{"formula": "rhombohedral antimony", "case": "-1% equibiaxial strain in (0001)", "xc": "PBEsol", "energy relative to the unstrained cell [meV/atom]": 1.726, "mean in-plane stress, positive in tension [GPa]": -0.873}
{"formula": "zincblende cadmium sulfide", "case": "+1% equibiaxial strain in (111)", "xc": "revPBE+D3(BJ)", "energy relative to the unstrained cell [meV/atom]": 1.212, "mean in-plane stress, positive in tension [GPa]": 0.894}
{"formula": "InBN2", "sg": "P-4m2", "case": "-2% equibiaxial strain in (001)", "xc": "PET-OMat-S (machine-learned potential)", "energy relative to the unstrained cell [meV/atom]": 8.612, "mean in-plane stress, positive in tension [GPa]": -6.910}
{"formula": "nickeline (nickel arsenide)", "case": "+2% biaxial strain in (0001), no Poisson relaxation", "xc": "PET-OMat-S (machine-learned potential)", "energy relative to the unstrained cell [meV/atom]": 9.688, "mean in-plane stress, positive in tension [GPa]": 4.925}
{"formula": "wurtzite boron phosphide", "case": "uniaxially strained by +3% along [0001]", "xc": "RPBE", "energy relative to the unstrained cell [meV/atom]": 13.49, "uniaxial stress, positive in tension [GPa]": 11.79}
{"formula": "zincblende Si0.5Ge0.5", "sg": "F-43m", "case": "-2.4% biaxial strain in (001), no Poisson relaxation", "xc": "GFN1-xTB (tight binding)", "energy relative to the unstrained cell [meV/atom]": 15.63, "mean in-plane stress, positive in tension [GPa]": -4.769}
{"formula": "ordered AlP0.5As0.5", "sg": "P3m1", "case": "+3.6% equibiaxial strain in (0001)", "xc": "PBE", "energy relative to the unstrained cell [meV/atom]": 28.38, "mean in-plane stress, positive in tension [GPa]": 5.389}
{"formula": "face-centered cubic palladium", "case": "+2.25% equibiaxial strain in (001)", "xc": "EAM (force field)", "energy relative to the unstrained cell [meV/atom]": 5.631, "mean in-plane stress, positive in tension [GPa]": 2.466}